Crystal, Symmetry, Method, Result
B2C4Lu, Pm, DFT-r2SCAN, density 5.98 g/cm³; cohesive energy 6.99 eV/atom; states at Fermi level 0.122 per eV per atom
Zr6CoSb2, P-62m, DFT-r2SCAN, volume 21.2 Å³/atom
B2CrRe3, Cmmm, DFT-r2SCAN, formation energy -0.27 eV/atom
Ba2LuO6Pa, R-3, DFT-r2SCAN, density 7.88 g/cm³; cohesive energy 6.83 eV/atom
C4Y, Pbam, DFT-PBE, net magnetic moment 0.00 μB/atom
AcCuMgS3, Cmcm, DD-r²SCANH with spin-orbit coupling, excess of the least direct gap over the band gap by DD-r2SCANH 0.34 eV
BaP2Ru2, I4/mmm, DFT-PBE, formation energy -0.96 eV/atom
F2O9V4, I4mm, r²SCAN+U, volume 16.2 Å³/atom